## β-ZrF4 (100) surface, ligand transfer F* + HBr → Br* + HF, which hands Br to a top Zr atom (originally bonded to 6 F), 1.54 nm² cell
r²SCAN+rVV10 results
r(Br–Zr) for the newly formed bond, product: 2.47 Å